First-principles data

PET-OMAD-S (machine-learned potential) predicts that PbSiCSn (No. 25) (remark: without LO-TO splitting) has a highest phonon wavenumber at q = 0 (without LO–TO splitting) of 834 1/cm.

LDA predicts that B2 AlCo (No. 221) (remark: without LO-TO splitting) has a highest phonon wavenumber at q = 0 (without LO–TO splitting) of 347 1/cm.

PBEsol gives TaScC2 (No. 166) (-0.8% biaxial strain in the (0001) plane) (remark: without LO-TO splitting) a highest phonon wavenumber at q = 0 (without LO–TO splitting) of 723 1/cm.

PBE gives ordered In0.2Ga0.8N (No. 160) (remark: without LO-TO splitting) a highest phonon wavenumber at q = 0 (without LO–TO splitting) of 690 1/cm.

PET-OMat-S (machine-learned potential) gives Ba2ZrTe4 (I4/mmm) (remark: without LO-TO splitting) a highest phonon wavenumber at q = 0 (without LO–TO splitting) of 181 1/cm.

PET-MAD-S 1.6+D3(BJ) (machine-learned potential) gives ZrHf2S3Se3 (No. 156) (remark: without LO-TO splitting) a highest phonon wavenumber at q = 0 (without LO–TO splitting) of 314 1/cm.

PBE gives LaCl3 (No. 176) (on the lattice of LaBr3) (remark: without LO-TO splitting) a highest phonon wavenumber at q = 0 (without LO–TO splitting) of 209 1/cm.

PET-OMAD-S (machine-learned potential) gives ordered SrI0.25Br1.75 (No. 8) (remark: without LO-TO splitting) a highest phonon wavenumber at q = 0 (without LO–TO splitting) of 154 1/cm.

PET-OMat-S (machine-learned potential) gives Ti4ZrN5 (R-3m) (remark: without LO-TO splitting) a highest phonon wavenumber at q = 0 (without LO–TO splitting) of 570 1/cm.

PET-OMat-S (machine-learned potential) gives CuCoTa2 (No. 123) (remark: without LO-TO splitting) a highest phonon wavenumber at q = 0 (without LO–TO splitting) of 215 1/cm.

PBE+D3(BJ) predicts that ordered AlAs0.5P0.5 (No. 115) (-3% uniaxial strain along [001]) (remark: without LO-TO splitting) has a highest phonon wavenumber at q = 0 (without LO–TO splitting) of 428 1/cm.

PBE predicts that CuNaAs (No. 194) (remark: without LO-TO splitting) has a highest phonon wavenumber at q = 0 (without LO–TO splitting) of 253 1/cm.